* Mn₂S₆Ti in P3̄m1, trigonal: rVV10 (remark: doubtful: the moment doesn't fit the electron count, so bands are partly filled on this k-mesh) density of states within about 0.4 eV of the Fermi energy 0.353 states/eV per atom, spin polarization around the Fermi energy -29.50 %, largest atomic spin magnetic moment 2.847 Bohr magnetons
* In₂Pd₉Y in P4/mmm, tetragonal, Ag-on-Pd substitution (site 4 of 4), sublattice concentration 1/18: r2SCAN density of states within about 0.4 eV of the Fermi energy 0.548 states/eV per atom
* δ′-NNb in P6₃/mmc, hexagonal: LDA (VWN) density of states within about 0.4 eV of the Fermi energy 0.222 states/eV per atom
* Cu₃La₃Ni in P1̄, triclinic, Pt-on-Cu substitution (next to 2 Cu), sublattice concentration 1/12: r2SCAN+SOC density of states within about 0.4 eV of the Fermi energy 0.712 states/eV per atom
* ordered Hf₀.₂Zr₀.₈C in I4/mmm, tetragonal: SOGGA density of states within about 0.4 eV of the Fermi energy 0.145 states/eV per atom
* Co₈MoNb₃ in Cm, monoclinic, neutral vacant Co site (site 2 of 6), 36-site supercell: LDA density of states within about 0.4 eV of the Fermi energy 1.455 states/eV per atom
* AuCu4Sn3 in Pmm2, neutral Sn-on-Au antisite, 32-atom cell: HSE06 density of states within about 0.4 eV of the Fermi energy 0.290 states/eV per atom
* Ti3Ru2 in P4/mmm: r2SCAN+SOC density of states within about 0.4 eV of the Fermi energy 0.552 states/eV per atom
* Ta2W2Se7Te in Pm: OFR2 density of states within about 0.4 eV of the Fermi energy 0.463 states/eV per atom
* L10 FeNi, Ge-on-Ni substitution, 25% Ge substitution: AM05 density of states within about 0.4 eV of the Fermi energy 0.883 states/eV per atom, spin polarization around the Fermi energy -45.80 %, total magnetic moment per cell 11.5 Bohr magnetons, largest atomic spin magnetic moment 2.504 Bohr magnetons
* BaPdSr₃ in Pm3̄m, cubic, K-on-Ba substitution, sublattice concentration 1/8: HISS density of states within about 0.4 eV of the Fermi energy 0.726 states/eV per atom
* Al₂GeNi₅ in C2/m, monoclinic: HSE06 density of states within about 0.4 eV of the Fermi energy 0.337 states/eV per atom
* BaCu₂Pt₃ in P6/mmm, hexagonal, neutral H in an interstitial position, 36-site supercell: HISS density of states within about 0.4 eV of the Fermi energy 0.198 states/eV per atom
* MgAu8Ga2 in P-1: PBEsol (remark: doubtful) density of states within about 0.4 eV of the Fermi energy 0.249 states/eV per atom
* K8Na3Tl13 in R-3m: WC density of states within about 0.4 eV of the Fermi energy 0.451 states/eV per atom
* Ag₂AuSr in R3m, rhombohedral, Cd-on-Ag substitution (10-fold site), sublattice concentration 1/16: r2SCAN density of states within about 0.4 eV of the Fermi energy 0.315 states/eV per atom
* Co₂La₅Te in Fmmm, orthorhombic, I-on-Te substitution, sublattice concentration 1/4: LDA (remark: doubtful: the cells may differ in a second way, such as a distortion that only some of them made, so their differences needn't come from the stated change) density of states within about 0.4 eV of the Fermi energy 0.979 states/eV per atom
* AgBa₂Ga₃ in Fmmm, orthorhombic: HSE03 density of states within about 0.4 eV of the Fermi energy 0.603 states/eV per atom
* NbRh in Pmma, orthorhombic: HSE06 density of states within about 0.4 eV of the Fermi energy 0.708 states/eV per atom
* As₄BiLa₅ in R3̄m, rhombohedral, neutral vacant La site (site 1 of 3), 40-site supercell: LDA density of states within about 0.4 eV of the Fermi energy 0.470 states/eV per atom
* GeSc₄Te₃ in Cmmm, orthorhombic: LDA density of states within about 0.4 eV of the Fermi energy 0.518 states/eV per atom
* Ni₃W in Pm3̄n, cubic, Pt-on-Ni substitution, 4.17% Pt substitution: AM05 density of states within about 0.4 eV of the Fermi energy 0.423 states/eV per atom
* FePt₂Ta in P4/mmm, tetragonal, neutral vacant Ta site, 32-site supercell: r2SCAN density of states within about 0.4 eV of the Fermi energy 0.613 states/eV per atom, spin polarization around the Fermi energy -20.16 %, total magnetic moment per cell 14.85 Bohr magnetons, largest atomic spin magnetic moment 2.882 Bohr magnetons
* Co₇Cr in Fm3̄m, cubic, neutral vacant Cr site, 32-site supercell: r2SCAN density of states within about 0.4 eV of the Fermi energy 0.877 states/eV per atom, spin polarization around the Fermi energy -33.58 %, largest atomic spin magnetic moment 1.958 Bohr magnetons